Compound & Symmetry & Theory & Minimum optical phonon frequency ω_min at the Γ point (imaginary modes negative) [cm^-1] & Orientationally averaged electronic relative permittivity εr,∞ & Average lattice thermal conductivity at room temperature [W/(m·K)] & Mean κ_lat of the monoisotopic crystal at room temperature [W/(m·K)] & Static refractive index n(0) averaged over directions & Optical anisotropy Δn (ne − no) \\
\hline
LuSc3N4 & P-43m & GGA-PBEsol & 166.1 & 6.746 & 33.95 & 33.97 & 2.597 & 0.000 \\